Calculated properties

Li2AgAl (F-43m, no. 216), on the lattice of Li2AgSn by rev-vdW-DF2 -> lowest zone-center optical phonon frequency (negative if imaginary) 125.6 cm-1
CdN2 (I4/mmm, no. 139) by PET-MAD-S 1.6 (machine-learned potential) -> lowest zone-center optical phonon frequency (negative if imaginary) -39.25 cm-1
β-lead fluoride by GGA-PBEsol -> lowest zone-center optical phonon frequency (negative if imaginary) 113.5 cm-1, mean clamped-ion dielectric constant 3.401, mean long-wavelength refractive index 1.844, linear birefringence (e-ray index minus o-ray index) 0.000; vs measured: electronic permittivity = 2.9 (fluorite, approximate value), refractive index = 1.7599 (β, at 643.847 nm, 291.65 K)
Zr2VW3 (Cmmm, no. 65) by SevenNet-0 (machine-learned potential) -> lowest zone-center optical phonon frequency (negative if imaginary) 26.86 cm-1
β-tin silicon, +4.5% uniaxial strain along [110] by SCAN -> lowest zone-center optical phonon frequency (negative if imaginary) 114.9 cm-1
Ca2RuNbO6 (P4/mmm, no. 123) by MACE-MPA-0 (machine-learned potential) -> lowest zone-center optical phonon frequency (negative if imaginary) -120.9 cm-1
ordered AlP0.75As0.25 (R3m, no. 160) by GGA-PBE -> lowest zone-center optical phonon frequency (negative if imaginary) 70.23 cm-1, mean clamped-ion dielectric constant 8.462, mean long-wavelength refractive index 2.909, linear birefringence (e-ray index minus o-ray index) -0.003
Sn2PbSi (R3m, no. 160) by PET-OMAD-S (machine-learned potential) -> lowest zone-center optical phonon frequency (negative if imaginary) 29.49 cm-1
titanium orthosilicate (TiSiO4) (F222, no. 22) by GGA-PBEsol -> lowest zone-center optical phonon frequency (negative if imaginary) 27.09 cm-1
ordered CuGaS1.5Se0.5 (C2, no. 5) by vdW-DF-C09 -> lowest zone-center optical phonon frequency (negative if imaginary) 61.15 cm-1
double perovskite strontium magnesium molybdate (I4/m, no. 87), +1.2% uniaxial strain along [100] by GGA-PBEsol -> lowest zone-center optical phonon frequency (negative if imaginary) -44.20 cm-1
1T-titanium diselenide, +1.6% biaxial strain in the (0001) plane, other dimensions held by rev-vdW-DF2 -> lowest zone-center optical phonon frequency (negative if imaginary) 136.6 cm-1
WO3 (Pm-3m), -2% uniaxial strain along [110] by GGA-PBE -> lowest zone-center optical phonon frequency (negative if imaginary) -313.2 cm-1
ordered CdS0.25Se0.25Te0.5 (Pm, no. 6), -1.5% biaxial strain in the (001) plane by Stillinger-Weber (force field) -> lowest zone-center optical phonon frequency (negative if imaginary) 58.99 cm-1
ordered Cd0.5Zn0.5S (R3m, no. 160) by GGA-PBE -> lowest zone-center optical phonon frequency (negative if imaginary) 55.92 cm-1
ScPb2TaO6 (P4/mmm, no. 123), started as P4/mmm by SevenNet-l3i5 (machine-learned potential) -> lowest zone-center optical phonon frequency (negative if imaginary) -150.1 cm-1
BaFCl (F-43m, no. 216), at 4 GPa by SevenNet-0+D3(BJ) (machine-learned potential) -> lowest zone-center optical phonon frequency (negative if imaginary) 129.8 cm-1
CoPdGe (P-62m, no. 189) by SevenNet-l3i5 (machine-learned potential) -> lowest zone-center optical phonon frequency (negative if imaginary) 69.95 cm-1
ordered Si0.5Ge0.25Sn0.25 (P-4m2, no. 115), +1% biaxial strain in the (110) plane, other dimensions held by GGA-PBEsol -> lowest zone-center optical phonon frequency (negative if imaginary) 73.64 cm-1
LaBiAl2O6 (P-3m1, no. 164) by MACE-MPA-0 (machine-learned potential) -> lowest zone-center optical phonon frequency (negative if imaginary) 66.82 cm-1
CaMg2Bi2 (P-3m1, no. 164), -1.5% uniaxial strain along [0001] by GGA-PBEsol -> lowest zone-center optical phonon frequency (negative if imaginary) 57.83 cm-1
SrCoOSe (Cmcm) by SevenNet-l3i5 (machine-learned potential) -> lowest zone-center optical phonon frequency (negative if imaginary) -57.15 cm-1
MoSi2-type OsAl2, +0.8% biaxial strain in the (001) plane by GGA-PBEsol -> lowest zone-center optical phonon frequency (negative if imaginary) 244.1 cm-1
rutile germanium dioxide by GGA-PBE -> lowest zone-center optical phonon frequency (negative if imaginary) 151.7 cm-1
Al5BP6 (Cm) by PET-OMat-S (machine-learned potential) -> lowest zone-center optical phonon frequency (negative if imaginary) 114.3 cm-1
HfTi2C3 (P-3m1, no. 164) by GGA-PBE -> lowest zone-center optical phonon frequency (negative if imaginary) 159.7 cm-1
cubic sodium bismuthide by PET-OMat-S (machine-learned potential) -> lowest zone-center optical phonon frequency (negative if imaginary) 67.09 cm-1
CdPbSeTe (P3m1) by GGA-PBE -> lowest zone-center optical phonon frequency (negative if imaginary) 18.59 cm-1
wurtzite indium phosphide, +4.5% uniaxial strain along [0001] by Vashishta (force field) -> lowest zone-center optical phonon frequency (negative if imaginary) 74.01 cm-1
ordered In0.25Ga0.75Te0.25Se0.75 (P3m1, no. 156) by PET-OMat-S+D3(BJ) (machine-learned potential) -> lowest zone-center optical phonon frequency (negative if imaginary) 17.70 cm-1
BGaAlP3 (Imm2) by MACE-MPA-0 (machine-learned potential) -> lowest zone-center optical phonon frequency (negative if imaginary) 100.7 cm-1
AlCu (P4/mmm, no. 123) by PBE+D3 -> lowest zone-center optical phonon frequency (negative if imaginary) 236.7 cm-1